Simulation summary

Compound	Space group	Case	Functional	Result	experiment
Y11CrW12O48	P2/m	-	r2SCAN+U	shear modulus 84 GPa; Young's modulus 220 GPa	-
wurtzite AlP	P6_3mc	-	r2SCAN+rVV10	D_calc 2.36 g/cm^3; E_compound − E_competing phases 5 meV/atom; atomization energy per atom 4.38 eV/atom	AlP (F-43m): cohesive energy 4.26 eV per atom (bulk 3D crystal); AlP (cubic, F-43m): density 2.4 g/cm³ (300 K)
Al2Li2Ni9O24Zn11	P-3m1	-	r2SCAN+U	D_calc 6.33 g/cm^3; E_compound − E_competing phases 72 meV/atom	-
(0001) Au2Hf2N surface	P-3m1	slab: large	r²SCAN	F adsorption energy (r2SCAN) -0.33 eV	-
C8Hf2Sc6W	Cm	-	r²SCAN	enthalpy of formation -0.68 eV/atom	-
(001) CaIrZn surface	Cmcm	-	r²SCAN	work function Φ 3.64 eV	-
RbS4Zr2	P2_1/m	-	r²SCAN	B_0 38 GPa	-
Ga2O12Sr3V3	Ia-3d	-	r²SCAN	B_0 136 GPa	-